First-principles data

Crystal & Space group & System & Functional & Remark & Result \\
\hline
La2Rh3Ge & R-3m & neutral Rh vacancy, 24-atom cell, from the pure elements & r2SCAN+D3(BJ) & - & defect formation enthalpy ΔHf 2.06 eV \\
HfSSe & - & neutral antisite Se on the Hf sublattice (next to 2 S and 4 Se) in a sheet, 36-atom cell, chemical potentials of the pure elements & DFT-LDA & doubtful: it includes the strain energy of another functional's geometry & defect formation enthalpy ΔHf 5.28 eV \\
V2GaC & P63/mmc & Sb substituting for Ga, 1 in 8 & DFT (PBEsol) & - & density of states within about 0.4 eV of the Fermi energy 0.600 states/eV per atom \\
InBPSb & P3m1 & - & DFT (PBEsol) & - & Voigt–Reuss–Hill shear modulus 47.29 GPa; polycrystalline Young's modulus (Hill) 117.9 GPa; elastic constant C11 145.1 GPa; elastic constant C12 42.88 GPa; elastic constant C13 29.97 GPa; elastic constant C33 205.6 GPa \\
TiMn₂Ga₅(100) surface & I4/mmm & 7.6 Å slab & HSE06 hybrid DFT & - & calculated bandgap 0.00 eV \\
Mg₃PdIn & - & (001) film, around 9 Å in thickness, indices relative to the ordered structure's axes, outermost In exchanged for Tl & r2SCAN meta-GGA & doubtful & electron work function 3.99 eV \\
Ba₂ScO₄(100) surface & I4/mmm & 4.1 Å slab & r2SCAN meta-GGA & - & average nearest-neighbor distance 2.215 Å; height difference between the highest and lowest nuclei in the film 2.622 Å; smallest interatomic separation 1.998 Å \\
CdSn₄Te₅(100) surface & I4/m & 14.8 Å slab & DFT (PBEsol) & - & average nearest-neighbor distance 2.982 Å; height difference between the highest and lowest nuclei in the film 13.72 Å; smallest interatomic separation 2.899 Å \\
CaAg₆Ga₄ & P6̄m2 & - & r2SCAN meta-GGA & - & a-axis lattice constant 7.391 Å; unit-cell parameter c 4.349 Å \\
Sr2ZnSb2 & Ibam & - & MACE-MPA-0 (machine-learned potential) & - & atomic volume 32.5 Å³ per atom \\
CrCoAl5 & P4/mmm & neutral Cr vacancy, 28-atom cell, from the pure elements & r2SCAN meta-GGA & - & defect formation enthalpy ΔHf 0.80 eV \\
La2Zr2O7 & Fd-3m & Si substituting for O (next to 4 La), 1 in 28 & r2SCAN meta-GGA & - & energy of substitution 11.53 eV \\